Simulation summary

At the GGA-PBEsol level, a slab cut parallel to the (110) plane of FeCo (≈8 Å thick, Co → Ni substitution at the outermost Co sites) (remark: doubtful) shows a density of states within about 0.2 eV of the Fermi energy of 0.831 states/eV per atom.
At the r2SCAN meta-GGA level, a Ti$_3$N$_2$(0001) slab in R$\bar{3}$c, No. 167 (t$_{film}$ = 4.8 Å) shows a density of states within about 0.2 eV of the Fermi energy of 0.883 states/eV per atom.
At the r2SCAN meta-GGA level, a GeSi$_2$C$_2$Sn(11$\bar{2}$0) slab in P3m1, No. 156 (t$_{film}$ = 5.2 Å) shows a density of states within about 0.2 eV of the Fermi energy of 0.295 states/eV per atom.
According to GGA-PBEsol, a B1 hafnium carbide(001) slab (t$_{film}$ = 16.3 Å) has a density of states within about 0.2 eV of the Fermi energy of 0.130 states/eV per atom.
According to GGA-PBE, IrSnO$_4$ in Cmmm, No. 65 has a density of states within about 0.2 eV of the Fermi energy of 0.452 states/eV per atom, a spin polarisation near the Fermi level of -7.04 % and a maximum local spin moment of 0.320 μ_B.
According to r²SCAN+SOC, a slab cut parallel to the (010) plane of Ta$_2$AsP (~8 Å thick ({100} of the parent tetragonal lattice), outermost As replaced by Ge) has a density of states within about 0.2 eV of the Fermi energy of 0.549 states/eV per atom.
At the PW91 level, Li$_2$AgP in P6$_3$/mmc, No. 194 shows a density of states within about 0.2 eV of the Fermi energy of 0.069 states/eV per atom.
At the SCC-DFTB (tight binding) level, a silver(001) slab (t$_{film}$ = 18.2 Å) shows a density of states within about 0.2 eV of the Fermi energy of 0.325 states/eV per atom.
According to r2SCAN meta-GGA, a NaYAgIn(110) slab in P4mm, No. 99 (t$_{film}$ = 5.1 Å) (remark: doubtful) has a density of states within about 0.2 eV of the Fermi energy of 0.370 states/eV per atom.
At the GGA-PBE level, the (0001) surface of Cu3Sn in P63/mmc (6.4 Å film) (remark: doubtful) shows a density of states within about 0.2 eV of the Fermi energy of 0.415 states/eV per atom.
At the GGA-PBEsol level, HfRh$_3$ in Pm$\bar{3}$m, No. 221 shows a density of states within about 0.2 eV of the Fermi energy of 0.893 states/eV per atom and a Fermi velocity averaged over the Fermi surface of 4.281 10⁵ m/s.
At the r2SCAN meta-GGA level, a NiCoB$_2$(001) slab in P2$_1$/m, No. 11 (t$_{film}$ = 10.7 Å) shows a density of states within about 0.2 eV of the Fermi energy of 0.477 states/eV per atom.